First-principles data

We ran B3LYP-D4/C-PCM on the reaction intermediate for cleavage of the W–O bond in WO2(OH)-OWO2OH (WO3 cluster model) by NH3 in aqueous solution (3 further explicit waters, etchant at 1 mol/L, a path on which the metal first binds the new group; at this point: with the bond whole and a new group other than water on the metal) and found that its r(W–O_leaving) is 2.017 Å, its length of the new W-N bond is 2.322 Å and its angle between the newly formed bond and the leaving-group bond is 76 degrees. When gaseous WOF⁺ (triplet, cation of: fluorooxotungsten) is calculated with ωB97X-D3(BJ), the W-O internuclear distance is 1.641 Å, the W-F internuclear distance is 1.814 Å and the F–W–O interatomic angle is 112 degrees. When the first transition state for W–O bond cleavage in WO2(OH)-OWO2OH (WO3 cluster model) by H2SO4 in water (3 further explicit waters, etchant at 1 mol/L, its parts already together, a path on which the metal first binds the new group; at this point: W-O forms) is calculated with B3LYP-D4/C-PCM, the r(W–O_leaving) is 1.942 Å, the imaginary-mode frequency νi (magnitude) is 51 cm-1, the r(W–O, forming) is 3.161 Å and the ∠(forming bond, bond to LG) is 85 degrees. We ran B3LYP-D4/C-PCM on the first intermediate for W-O bond breaking with aqueous HF2⁻ as the etching species (WO3 represented by the WO2(OH)-OWO2OH cluster) (3 further explicit waters, etchant at 1 mol/L, a path on which the metal first binds the new group; at this point: with the bond whole and a new group other than water on the metal) and found that its r(W–O_leaving) is 1.928 Å, its length of the new W-F bond is 1.954 Å and its angle between the newly formed bond and the leaving-group bond is 161 degrees. When gaseous WOI (name: iodooxotungsten) is calculated with ωB97X-D3(BJ), the W-O internuclear distance is 1.683 Å, the W-I internuclear distance is 2.615 Å and the I–W–O interatomic angle is 137 degrees. When gaseous WOI⁺ (triplet, cation of: iodooxotungsten) is calculated with ωB97X-D3(BJ), the W-O internuclear distance is 1.643 Å, the W-I internuclear distance is 2.499 Å and the I–W–O interatomic angle is 110 degrees.